Simulation summary

Si, Cu–Zn defect pair (Cu_i–Zn_Si) | DFT-HSE06 | binding energy E_b for E_F at the VBM (positive if bound): 0.75 eV | binding energy E_b for E_F at midgap (positive if bound): 1.22 eV | binding energy E_b for E_F at the CBM (positive if bound): 1.17 eV | binding energy E_b for neutral defects (positive if bound): 1.73 eV